DFT results

[rev-vdW-DF2] a-SiO2 (4.1 OH/nm²), band of the O-H stretch of weakly hydrogen-bonded OH bonded to Si (one mode per cell) at the reacting site after the step O-H* + O-MoOCl3* → (O)2MoOCl2* + HCl (earlier: MoOCl4 binds at O-H and loses Cl as HCl), in-plane cell area of 1.5 nm² (remark: one small patch, and a learned potential made the glass; the product may have lower forms): mean length of the bonds involved in the stretch = 0.985 Å